Computed values

TaTiCo (Ima2) by r2SCAN meta-GGA -> density 10.72 g/cm³, average nearest-neighbor distance 2.530 Å, mean separation ⟨d⟩ between tantalum and its 15 closest neighbors 2.943 Å, mean separation ⟨d⟩ between titanium and its 15 closest neighbors 2.940 Å
Al1 B2 P3 (P3m1) by HSE06 hybrid DFT -> density 2.735 g/cm³, average nearest-neighbor distance 2.025 Å, mean separation ⟨d⟩ between phosphorus and its 3 closest neighbors 2.075 Å
copper dialuminide (Cmcm) by r2SCAN meta-GGA -> density 4.568 g/cm³, average nearest-neighbor distance 2.669 Å, length of lattice vector a 3.771 Å, b-axis lattice constant 11.65 Å, unit-cell edge length c 3.889 Å, average distance from the Cu site to its 12 nearest neighbors 2.716 Å; vs measured: CuAl2 (I4/mcm): density = 4.35 g/cm³
Pd1 Pt3 (Cmmm) by r2SCAN meta-GGA -> density 18.94 g/cm³, average nearest-neighbor distance 2.767 Å, length of lattice vector a 5.581 Å, b-axis lattice constant 7.855 Å, unit-cell edge length c 2.767 Å, average distance from the Pd site to its 12 nearest neighbors 2.778 Å
Li1 Na1 Te1 (F4̄3m) by DFT (PBEsol) -> density 3.177 g/cm³, average nearest-neighbor distance 2.990 Å, mean separation ⟨d⟩ between lithium and its 4 closest neighbors 2.990 Å, mean separation ⟨d⟩ between sodium and its 4 closest neighbors 2.990 Å
As1 Bi2 Sb1 Sr4 Zn2 (Cm) by r2SCAN meta-GGA -> density 5.602 g/cm³, average nearest-neighbor distance 2.855 Å, length of lattice vector a 18.93 Å, b-axis lattice constant 4.557 Å, unit-cell edge length c 7.531 Å, β (conventional cell) 90.14 °
C1 N2 Nb2 V1 (I4/mmm) by r2SCAN meta-GGA -> density 7.360 g/cm³, average nearest-neighbor distance 2.097 Å, length of lattice vector a 3.061 Å, unit-cell edge length c 13.33 Å, average distance from the V site to its 6 nearest neighbors 2.183 Å
Mn2Sn (P4/nmm) by DFT (PBEsol) (remark: doubtful) -> density 8.345 g/cm³, average nearest-neighbor distance 2.515 Å, length of lattice vector a 3.852 Å, unit-cell edge length c 6.131 Å, average distance from the Sn site to its 9 nearest neighbors 2.755 Å
S3 Se1 Si2 (P3̄m1) by HSE06+D3 -> density 3.339 g/cm³, average nearest-neighbor distance 2.315 Å, length of lattice vector a 6.611 Å, unit-cell edge length c 6.080 Å, mean separation ⟨d⟩ between sulfur and its 3 closest neighbors 2.299 Å, mean separation ⟨d⟩ between selenium and its 3 closest neighbors 2.410 Å
Sc2CuSn (P4/mmm) by DFT (PBEsol) -> density 5.896 g/cm³, average nearest-neighbor distance 2.868 Å, length of lattice vector a 3.323 Å, unit-cell edge length c 6.941 Å, average distance from the Cu site to its 8 nearest neighbors 2.811 Å
Ge1 Mg2 Si1 Sr2 (Pmc2₁) by r2SCAN meta-GGA -> density 3.515 g/cm³, average nearest-neighbor distance 2.947 Å, length of lattice vector a 4.609 Å, b-axis lattice constant 8.498 Å, unit-cell edge length c 7.828 Å, mean separation ⟨d⟩ between silicon and its 9 closest neighbors 3.104 Å
Mo2 Se6 Ti1 (C2/m) by rVV10 -> density 6.030 g/cm³, average nearest-neighbor distance 2.557 Å, length of lattice vector a 13.94 Å, b-axis lattice constant 3.416 Å, unit-cell edge length c 8.852 Å, β (conventional cell) 111.2 °